crystal; symmetry; case; theory; remark; surface energy σ [J/m²]
YCoGe2(100) surface; Cmcm; 10.2 Å thin film; SG4; doubtful: it includes the strain energy of another functional's geometry; 1.60
Ta6Ru5Rh; C2/m; (110) surface, 8.1 Å film; vdW-DF2; doubtful: it includes the strain energy of another functional's geometry; 2.48